Calculated properties

4H-SiC (P63mc), Mg on Si's site next to Sc on Si's site, in its lowest form at each charge | DD-r²SCAN (remark: the spin is unsure; not checked against measurements) | E(0/−) - E_VBM 0.82 eV | rate of change with pressure of ET − EV for the (0/-1) level -1 meV/GPa | pressure coefficient of EC − ε(0/-1) 4 meV/GPa
monoclinic hafnium oxide (P21/c, monoclinic), Nb–H defect pair (Nb_Hf–H_i), net spin 1 μB at charge -1 and 2 μB at charge -2, in a metastable form at charge -1 | DD-r²SCAN (remark: the pair isn't bound at some charges) | E(−/2−) - E_VBM 5.09 eV | E_CBM - E(−/2−) 1.49 eV
low quartz (silica), N–Sn defect pair (N_O–Sn_Si), in its lowest form at each charge | hybrid DFT (HSE06) (remark: its two charges lie on unlike sites or axes; not checked against measurements) | E(0/−) - E_VBM 3.61 eV | rate of change with pressure of ET − EV for the (0/-1) level 12 meV/GPa | pressure coefficient of EC − ε(0/-1) 93 meV/GPa